Al4 As3 Ga1 Sb2 (Cm), Sn_{Sb} (site 1 of 2), 1/6 substitution; MACE-MPA-0 (machine-learned potential); substitution energy E_sub: 0.8 eV
ordered Mg0.4Zn0.6O (Imm2); DFT-PBE; shear modulus (VRH average): 42.94 GPa; VRH Young's modulus: 115.4 GPa; Hill-averaged Poisson ratio: 0.343